The 12 In atoms in In-Zn-O in the amorphous phase (In:Zn at. ratio 1:5) (quenched structure 2, no defects) was studied in DFT-r2SCAN (remark: not checked against measurements; a learned potential made the glass), where its σ of the initial-state In 1s CLS over atoms equals 0.41 eV, its lowest initial-state In 1s core-level shift (CLS) with respect to the mean binding energy equals -0.76 eV and its highest In 1s binding energy shift from the atoms' average in the initial-state approximation equals 0.59 eV.
The 24 In atoms in amorphous InGaZnO4 of low density (4.75 g/cm³) (defect-free, quenched sample 6) was studied in DFT-r2SCAN (remark: not checked against measurements; a learned potential made the glass), where its σ of the initial-state In 1s CLS over atoms equals 0.29 eV, its lowest initial-state In 1s core-level shift (CLS) with respect to the mean binding energy equals -0.59 eV and its highest In 1s binding energy shift from the atoms' average in the initial-state approximation equals 0.58 eV.